Simulation summary

[r2SCAN] monoclinic ScVP2O8 (space group C2/m): volume = 11 Å³/atom
[PBEsol] W2S3Te, V substituting for W (next to 5 S and 1 Te) in a sheet, 1 in 12 (remark: doubtful): ionization energy = 5.7 eV
[PBEsol] tetragonal HfCoSi (space group I4/mmm): elastic stiffness c33 = 358.7 GPa, elastic stiffness c44 = 108.7 GPa, ν_H = 0.247, longitudinal sound speed in the polycrystalline material = 5.731 km s⁻¹, transverse elastic wave velocity in the polycrystal = 3.322 km s⁻¹, Debye temperature Θ_D from the average sound velocity = 452.1 K
[WC] HfTa2NbC4 (space group R3m), W substituting for Hf, 1 in 4: near-Fermi-level density of states (DOS, window half-width ≈ 0.4 eV) = 0.313 states/eV per atom
[TM] orthorhombic Ca2Rh4NiB4 (space group Fmmm): near-Fermi-level density of states (DOS, window half-width ≈ 0.4 eV) = 0.189 states/eV per atom
[PBEsol] TiNiSi2, film, in (100) orientation,, thickness: approx. 11 Å, indexing: ordered cell: near-Fermi-level density of states (DOS, window half-width ≈ 0.2 eV) = 0.761 states/eV per atom
[r2SCAN] Cs2OsO2F4 (space group I4/mmm), N substituting for O, 1 in 8: lattice parameter a = 6.516 Å, lattice constant c = 8.847 Å, average distance from the dopant site to its nearest neighbor = 1.719 Å, volume change per atom = 0.699 %
[DD-r2SCANH] orthorhombic SrSbO2Cl (space group Cmcm), neutral Sb on the Sr site, supercell size: 30 atoms: calculated occupied-unoccupied gap = 2.401 eV, net magnetic moment of the simulation cell (spin only) = 1 Bohr magnetons, maximum atom-resolved spin moment = 0.499 Bohr magnetons
[HSE06] tetragonal Nb5IrRh4 (space group P4/mmm), (101)-oriented surface, 8.4 Å thick layer (remark: doubtful): near-Fermi-level density of states (DOS, window half-width ≈ 0.2 eV) = 0.605 states/eV per atom
[HSE12] rhombohedral Mg2Ga (space group R32), (10-10)-oriented surface, 6.2 Å thick layer: work function φ = 3.5 eV
[GFN1-xTB (tight binding)] monoclinic Pt5Se2S2 (space group Pc) (remark: doubtful: it includes the strain energy of another functional's geometry): E_mix (ref. Pt5Se4 and Pt5S4, both P21/c) = -3.580 meV per atom
[SevenNet-0 (machine-learned potential)] triclinic La6PtSe3S2 (space group P-1), neutral Pt on the La site (next to 2 Pt, 1 S and 3 Se), 36-atom supercell, referenced to the pure elements: E_f = 2.5 eV
[r2SCAN] YbAuSb, film, in (10-10) orientation,, about 8 Å thick, with silver in place of the outermost gold: work function φ = 4.2 eV
[PBEsol+DMFT] monoclinic FeNbO4 (space group C2/m), N on the O site (site 2 of 4), on 1 of 24 sublattice sites (remark: not the ground state): largest persistent d-electron local moment in the paramagnet = 4.689 Bohr magnetons, largest unscreened (instantaneous) d-shell local moment = 4.718 Bohr magnetons
[TM] KGeTe3 (space group P-1), Sr substituting for K, 1 in 6 (remark: doubtful: it includes the strain energy of another functional's geometry): substitution energy = -0.8 eV
[r2SCAN+D3(BJ)] Ra2LaOsO6 (space group Fm-3m), neutral Ra vacancy, 30-atom cell, from the pure elements (remark: not the ground state; doubtful: it includes the strain energy of another functional's geometry): E_f = 6.4 eV
[vdW-DF-cx] hexagonal Sc3RhAl3Si2 (space group P-62m), (10-10)-oriented surface, 22.8 Å thick layer (remark: doubtful: it includes the strain energy of another functional's geometry): surface energy = 1.8 J m-2
[PET-OMat-S (machine-learned potential)] trigonal Cd5HgS4Se2 (space group P3m1), neutral Cd-site vacancy (site 4 of 5), 36-atom supercell, referenced to the pure elements: E_f = 3.6 eV
[PBEsol] α-CuI2O6: calculated largest energy gap near the Fermi level = 1.233 eV, calculated occupied-unoccupied gap = 0.448 eV
[PBEsol] In2Ga3Al3N8 (space group R3m), As substituting for N (site 1 of 8), 12.5% As: calculated occupied-unoccupied gap = 0.000 eV
[HSEsol] tetragonal YAu2 (space group I4/mmm), (001)-oriented surface, 4.5 Å thick layer (remark: doubtful: it includes the strain energy of another functional's geometry): surface energy = 1.4 J m-2
[r2SCAN] Y2ScInN4 (space group Pmm2): calculated E_g (direct) = 0.988 eV
[HSE06] hexagonal NbN (space group P-62m): near-Fermi-level density of states (DOS, window half-width ≈ 0.4 eV) = 0.103 states/eV per atom
[MGGAC] tetragonal RuPt2Ni2Al5 (space group P4mm), neutral Pt-site vacancy (next to 8 Al, 1 Ni, 4 Pt and 1 Ru), supercell size: 40 atoms: near-Fermi-level density of states (DOS, window half-width ≈ 0.4 eV) = 0.383 states/eV per atom